Calculated properties

crystal, symmetry, functional, ρλ figure of merit along the worst transport axis [×10⁻¹⁶ Ω m²]
Pd5AuIn4, "P4/mmm, no. 123", r²SCAN, 14.6